## tetragonal TiNb₂In (P4₂/mmc, tetragonal)
PET-OMat-S (machine-learned potential) results
elastic constant C11: 166.0 GPa
elastic constant C12: 109.1 GPa
elastic constant C13: 99.85 GPa
elastic constant C33: 186.4 GPa
elastic constant C44: 13.55 GPa

## cubic K₂LiGaF₆ (Fm3̄m, cubic), at 7.5 GPa
vdW-DF3-opt2 results
volume per atom: 11.3 Å³ per atom

## rhombohedral V₆C₃P (R3, rhombohedral)
DFT (r2SCAN) results
E_form: -0.53 eV/atom

## hexagonal KIrS₂ (P6₃/mmc, hexagonal)
hybrid DFT (HSE06) results
volume per atom: 19.9 Å³ per atom